First-principles data

Crystal & System & Functional & Remark & Minimum C-Ir internuclear distance [Å] & Bader charge of the C solute [e] & Normal expansion relative to the clean grain boundary [Å] \\
\hline
C at the Σ9 (114)[1$\bar{1}$0] symmetric tilt grain boundary in fcc Ir & interstitial segregant, 0.8 atoms/nm² of boundary & r2SCAN & a lower structure may exist & 1.96 & -0.58 & 0.05 \\